Crystal & System & Theory & Remark & Result \\
\hline
amorphous HfSiO$_4$ network & one triplet O2 molecule, at one cell's bottleneck, in a ring of 3 Hf, 4 Si and 7 O atoms, centred 1.88 Å from the nearest atom of the undisturbed glass, closest contact O to O 2.37 Å & r2SCAN+rVV10 & not checked against measurements; a learned potential made the glass; bonds of the glass change; the search can miss sites where the gas takes an electron or reacts; the energy may include a settling of the glass & permeation activation energy E$_P$ (maximum along the most favorable pathway through the glass, measured from the free gas) 1.40 eV; diffusion barrier (highest point on the lowest-barrier path through the glass, relative to the lowest-energy site) 1.56 eV; ΔE$_{ZPE}$ for the barrier to permeation 0.05 eV \\
glassy SiO$_2$ of low density & one H2 molecule, at one cell's bottleneck, in a ring of 8 Si and 8 O atoms, centred 2.79 Å from the nearest atom of the undisturbed glass, closest contact H to O 2.58 Å & PBE0-D3(BJ) on r2SCAN+rVV10 geometries & not checked against measurements; the glass is a bond-switching model & permeation activation energy E$_P$ (maximum along the most favorable pathway through the glass, measured from the free gas) -0.08 eV; diffusion barrier (highest point on the lowest-barrier path through the glass, relative to the lowest-energy site) 0.06 eV \\
amorphous HfO$_2$ network & one Ne atom, at one cell's bottleneck, in a ring of 4 Hf and 4 O atoms, centred 1.37 Å from the nearest atom of the undisturbed glass, closest contact Ne to O 2.12 Å & rev-vdW-DF2 on r2SCAN+rVV10 geometries & not checked against measurements; a learned potential made the glass; bonds of the glass change & permeation activation energy E$_P$ (maximum along the most favorable pathway through the glass, measured from the free gas) 3.95 eV; diffusion barrier (highest point on the lowest-barrier path through the glass, relative to the lowest-energy site) 3.06 eV \\
porous low-k organosilicate glass (SiCOH) with two methyl groups per three Si atoms (simulated as Si$_{27}$C$_{18}$O$_{45}$H$_{54}$) & one H2 molecule, at one cell's bottleneck, centred 2.85 Å from the nearest atom of the undisturbed glass, closest contact H to H 2.73 Å & PBE0-D3(BJ) on r2SCAN+rVV10 geometries & not checked against measurements; the glass is a bond-switching model; the gas only turns or shifts at the saddle; a lower path may be missing; the top is approximate, as no saddle converged & permeation activation energy E$_P$ (maximum along the most favorable pathway through the glass, measured from the free gas) -0.07 eV; diffusion barrier (highest point on the lowest-barrier path through the glass, relative to the lowest-energy site) 0.05 eV \\
hydrogenated amorphous silicon carbonitride (SiCN:H) with 21% H (modelled as Si46N32C26H28) & one HCl molecule, at one cell's bottleneck, in a ring of 11 Si, 5 C and 6 N atoms, centred 1.77 Å from the nearest atom of the undisturbed glass, closest contact H to H 1.42 Å & r2SCAN+rVV10 & not checked against measurements; the glass is a bond-switching model; for the intact gas, which may also react with the glass & permeation activation energy E$_P$ (maximum along the most favorable pathway through the glass, measured from the free gas) 0.84 eV; ΔE$_{ZPE}$ for the barrier to permeation 0.05 eV \\
organosilicate glass (SiCOH) with CH2 as a quarter of its bridges (modelled as Si32C16O48H32) & one Ar atom, at one cell's bottleneck, in a ring of 8 Si, 3 C and 5 O atoms, centred 1.76 Å from the nearest atom of the undisturbed glass, closest contact Ar to H 2.32 Å & rev-vdW-DF2 on r2SCAN+rVV10 geometries & not checked against measurements; the glass is a bond-switching model & permeation activation energy E$_P$ (maximum along the most favorable pathway through the glass, measured from the free gas) 0.66 eV; diffusion barrier (highest point on the lowest-barrier path through the glass, relative to the lowest-energy site) 0.86 eV \\
H$_{12}$Si$_{108}$ model of a-Si:H with 10% H & one NH3 molecule & PBE0-D3(BJ) on r2SCAN+rVV10 geometries & not checked against measurements; a learned potential made the glass; for the intact gas, which may also react with the glass; in some cells the gas only turns or shifts at the saddle, or the barrier is only a lower bound for its path, or a lower path may be missing, or the top is approximate, as no saddle converged, or what the saddle joins is unconfirmed, or another electronic state may be lower & median of E$_{TS}$ − E$_{gas}$ for permeation over 5 cells (TS: highest point of the easiest path through the glass, gas: free-gas reference state) 2.54 eV \\
SiBCN (amorphous, 8 at% H, model formula Si$_{28}$B$_{24}$N$_{54}$C$_8$H$_{10}$) & one Ne atom, at one cell's bottleneck, in a ring of 4 Si, 3 B and 7 N atoms, centred 1.85 Å from the nearest atom of the undisturbed glass, closest contact Ne to N 2.25 Å & r2SCAN on r2SCAN+rVV10 geometries & not checked against measurements; the glass is a bond-switching model & permeation activation energy E$_P$ (maximum along the most favorable pathway through the glass, measured from the free gas) 1.73 eV; diffusion barrier (highest point on the lowest-barrier path through the glass, relative to the lowest-energy site) 1.78 eV \\
amorphous Al3O3N & one He atom, at one cell's bottleneck, in a ring of 5 Al, 1 N and 4 O atoms, centred 0.96 Å from the nearest atom of the undisturbed glass, closest contact He to Al 2.10 Å & r2SCAN+rVV10 & not checked against measurements; a learned potential made the glass; bonds of the glass change & permeation activation energy E$_P$ (maximum along the most favorable pathway through the glass, measured from the free gas) 1.45 eV; diffusion barrier (highest point on the lowest-barrier path through the glass, relative to the lowest-energy site) 0.99 eV; ΔE$_{ZPE}$ for the barrier to permeation 0.06 eV \\
amorphous Si$_4$O$_5$N$_2$ network & one HF molecule, at one cell's bottleneck, centred 1.86 Å from the nearest atom of the undisturbed glass, closest contact H to O 1.43 Å & r2SCAN+rVV10 & not checked against measurements; a learned potential made the glass; for the intact gas, which may also react with the glass; the gas reacts beyond the saddle & permeation activation energy E$_P$ (maximum along the most favorable pathway through the glass, measured from the free gas) 0.22 eV; diffusion barrier (highest point on the lowest-barrier path through the glass, relative to the lowest-energy site) 0.81 eV; ΔE$_{ZPE}$ for the barrier to permeation 0.08 eV \\
amorphous SiC:H dielectric whose H atomic fraction is 42% (represented by Si$_{40}$C$_{44}$H$_{60}$) & one NH3 molecule, at one cell's bottleneck, centred 1.47 Å from the nearest atom of the undisturbed glass, closest contact H to H 1.69 Å & r2SCAN+rVV10 & not checked against measurements; the glass is a bond-switching model; a lower path may be missing & permeation activation energy E$_P$ (maximum along the most favorable pathway through the glass, measured from the free gas) 0.88 eV; diffusion barrier (highest point on the lowest-barrier path through the glass, relative to the lowest-energy site) 1.29 eV; ΔE$_{ZPE}$ for the barrier to permeation 0.10 eV \\
hydrogenated amorphous carbon (a-C:H) with 36% H (modelled as C96H54) & one triplet O2 molecule, at one cell's bottleneck, in a ring of 17 C atoms, centred 1.63 Å from the nearest atom of the undisturbed glass, closest contact O to H 1.96 Å & r2SCAN on r2SCAN+rVV10 geometries & not checked against measurements; the glass is a bond-switching model; the search can miss sites where the gas takes an electron or reacts; a lower path may be missing & permeation activation energy E$_P$ (maximum along the most favorable pathway through the glass, measured from the free gas) 1.66 eV; diffusion barrier (highest point on the lowest-barrier path through the glass, relative to the lowest-energy site) 1.67 eV \\
amorphous TiO$_2$ network & one H2O molecule, at one cell's bottleneck, centred 1.59 Å from the nearest atom of the undisturbed glass, closest contact H to O 1.38 Å & r2SCAN on r2SCAN+rVV10 geometries & not checked against measurements; a learned potential made the glass; bonds of the glass change; for the intact gas, which may also react with the glass; the gas reacts beyond the saddle; a lower path may be missing & permeation activation energy E$_P$ (maximum along the most favorable pathway through the glass, measured from the free gas) 2.37 eV; diffusion barrier (highest point on the lowest-barrier path through the glass, relative to the lowest-energy site) 3.11 eV \\
fluorosilicate glass (SiOF) with 7% F (modelled as Si36F8O68) & one HF molecule, at one cell's bottleneck, in a ring of 8 Si and 8 O atoms, centred 2.23 Å from the nearest atom of the undisturbed glass, closest contact H to O 1.76 Å & r2SCAN on r2SCAN+rVV10 geometries & not checked against measurements; the glass is a bond-switching model & permeation activation energy E$_P$ (maximum along the most favorable pathway through the glass, measured from the free gas) 0.01 eV; diffusion barrier (highest point on the lowest-barrier path through the glass, relative to the lowest-energy site) 0.35 eV \\
phosphosilicate glass with one P to eight Si (modelled as Si32P4O74) & one HF molecule, at one cell's bottleneck, in a ring of 6 Si, 2 P and 8 O atoms, centred 2.18 Å from the nearest atom of the undisturbed glass, closest contact H to O 1.66 Å & r2SCAN on r2SCAN+rVV10 geometries & not checked against measurements; the glass is a bond-switching model & permeation activation energy E$_P$ (maximum along the most favorable pathway through the glass, measured from the free gas) 0.24 eV; diffusion barrier (highest point on the lowest-barrier path through the glass, relative to the lowest-energy site) 0.82 eV \\
hydrogen-free a-SiOC containing 9 at.% carbon (Si$_{42}$C$_{10}$O$_{64}$ cell) & one Ar atom, at one cell's bottleneck, in a ring of 10 Si, 1 C and 9 O atoms, centred 2.33 Å from the nearest atom of the undisturbed glass, closest contact Ar to O 2.57 Å & PBE0-D3(BJ) on r2SCAN+rVV10 geometries & not checked against measurements; the glass is a bond-switching model & permeation activation energy E$_P$ (maximum along the most favorable pathway through the glass, measured from the free gas) 0.90 eV; diffusion barrier (highest point on the lowest-barrier path through the glass, relative to the lowest-energy site) 1.16 eV \\
amorphous SiOₓ with x = 1.75 (modelled as Si40O70) & one H2 molecule, at one cell's bottleneck, in a ring of 7 Si and 5 O atoms, centred 1.91 Å from the nearest atom of the undisturbed glass, closest contact H to O 2.19 Å & r2SCAN on r2SCAN+rVV10 geometries & not checked against measurements; the glass is a bond-switching model & permeation activation energy E$_P$ (maximum along the most favorable pathway through the glass, measured from the free gas) 0.64 eV; diffusion barrier (highest point on the lowest-barrier path through the glass, relative to the lowest-energy site) 0.69 eV \\
non-crystalline SiCN hydrogenated to 39 at.% H (cell formula Si$_{36}$N$_{22}$C$_{28}$H$_{54}$) & one H2 molecule, at one cell's bottleneck, centred 2.11 Å from the nearest atom of the undisturbed glass, closest contact H to H 1.90 Å & r2SCAN on r2SCAN+rVV10 geometries & not checked against measurements; the glass is a bond-switching model; what the saddle joins is unconfirmed; the top is approximate, as no saddle converged & permeation activation energy E$_P$ (maximum along the most favorable pathway through the glass, measured from the free gas) 0.16 eV; diffusion barrier (highest point on the lowest-barrier path through the glass, relative to the lowest-energy site) 0.17 eV \\
amorphous Al2O3 & one N2 molecule, at one cell's bottleneck, in a ring of 5 Al and 5 O atoms, centred 0.79 Å from the nearest atom of the undisturbed glass, closest contact N to Al 2.18 Å & PBE0-D3(BJ) on r2SCAN+rVV10 geometries & not checked against measurements; a learned potential made the glass; bonds of the glass change; for the intact gas, which may also react with the glass; a lower path may be missing & permeation activation energy E$_P$ (maximum along the most favorable pathway through the glass, measured from the free gas) 5.23 eV; diffusion barrier (highest point on the lowest-barrier path through the glass, relative to the lowest-energy site) 4.31 eV \\
amorphous Si2N2O & one H2O molecule, at one cell's bottleneck, in a ring of 6 Si, 3 N and 3 O atoms, centred 1.4 Å from the nearest atom of the undisturbed glass, closest contact H to O 1.47 Å & r2SCAN+rVV10 & not checked against measurements; a learned potential made the glass; for the intact gas, which may also react with the glass & permeation activation energy E$_P$ (maximum along the most favorable pathway through the glass, measured from the free gas) 4.40 eV; diffusion barrier (highest point on the lowest-barrier path through the glass, relative to the lowest-energy site) 5.04 eV; ΔE$_{ZPE}$ for the barrier to permeation 0.16 eV \\
amorphous HfAl2O5 & one He atom, at one cell's bottleneck, in a ring of 4 Al, 2 Hf and 6 O atoms, centred 1.83 Å from the nearest atom of the undisturbed glass, closest contact He to O 2.07 Å & r2SCAN+rVV10 & not checked against measurements; a learned potential made the glass & permeation activation energy E$_P$ (maximum along the most favorable pathway through the glass, measured from the free gas) 1.22 eV; diffusion barrier (highest point on the lowest-barrier path through the glass, relative to the lowest-energy site) 1.08 eV; ΔE$_{ZPE}$ for the barrier to permeation 0.08 eV \\
amorphous SiOCN with 11% H (modelled as Si40O40N18C10H14) & one Xe atom & rev-vdW-DF2 on r2SCAN+rVV10 geometries & not checked against measurements; the glass is a bond-switching model & median of E$_{TS}$ − E$_{gas}$ for permeation over 5 cells (TS: highest point of the easiest path through the glass, gas: free-gas reference state) 2.50 eV; migration barrier from the lowest-energy site to the highest saddle point on the most favorable path through the glass, median across 5 simulation cells 2.84 eV \\
Si$_{30}$C$_{10}$O$_{55}$H$_{30}$ supercell representing OSG (SiCOH) with 1 terminal methyl per 3 Si & one NH3 molecule, at one cell's bottleneck, in a ring of 10 Si and 10 O atoms, centred 0.9 Å from the nearest atom of the undisturbed glass, closest contact H to O 2.10 Å & PBE0-D3(BJ) on r2SCAN+rVV10 geometries & not checked against measurements; the glass is a bond-switching model; a lower path may be missing & permeation activation energy E$_P$ (maximum along the most favorable pathway through the glass, measured from the free gas) 0.37 eV; diffusion barrier (highest point on the lowest-barrier path through the glass, relative to the lowest-energy site) 0.79 eV \\
amorphous SiO2 with one OH group to six Si (modelled as Si36O75H6) & one HCl molecule, at one cell's bottleneck, in a ring of 7 Si and 7 O atoms, centred 2 Å from the nearest atom of the undisturbed glass, closest contact H to O 1.82 Å & rev-vdW-DF2 on r2SCAN+rVV10 geometries & not checked against measurements; the glass is a bond-switching model; a lower path may be missing & permeation activation energy E$_P$ (maximum along the most favorable pathway through the glass, measured from the free gas) 1.44 eV; diffusion barrier (highest point on the lowest-barrier path through the glass, relative to the lowest-energy site) 1.91 eV \\
amorphous GeS$_2$ network & one He atom, at one cell's bottleneck, centred 2.49 Å from the nearest atom of the undisturbed glass, closest contact He to S 2.69 Å & r2SCAN+rVV10 & not checked against measurements; a learned potential made the glass & permeation activation energy E$_P$ (maximum along the most favorable pathway through the glass, measured from the free gas) 0.27 eV; diffusion barrier (highest point on the lowest-barrier path through the glass, relative to the lowest-energy site) 0.29 eV; ΔE$_{ZPE}$ for the barrier to permeation 0.04 eV \\
BPSG with an atomic ratio B:P:Si = 3:2:14 (modeled as Si$_{28}$B$_6$P$_4$O$_{75}$) & one NO molecule & rev-vdW-DF2 on r2SCAN+rVV10 geometries & not checked against measurements; the glass is a bond-switching model; the search can miss sites where the gas takes an electron or reacts & median of E$_{TS}$ − E$_{gas}$ for permeation over 5 cells (TS: highest point of the easiest path through the glass, gas: free-gas reference state) 0.60 eV; migration barrier from the lowest-energy site to the highest saddle point on the most favorable path through the glass, median across 5 simulation cells 0.90 eV \\
a-SiN:H with 20 at.% H (Si$_{44}$N$_{62}$H$_{26}$ model) & one N2 molecule, at one cell's bottleneck, in a ring of 7 Si and 7 N atoms, centred 1.82 Å from the nearest atom of the undisturbed glass, closest contact N to H 2.21 Å & r2SCAN+rVV10 & not checked against measurements; the glass is a bond-switching model; for the intact gas, which may also react with the glass & permeation activation energy E$_P$ (maximum along the most favorable pathway through the glass, measured from the free gas) 2.88 eV; diffusion barrier (highest point on the lowest-barrier path through the glass, relative to the lowest-energy site) 2.45 eV; ΔE$_{ZPE}$ for the barrier to permeation 0.07 eV \\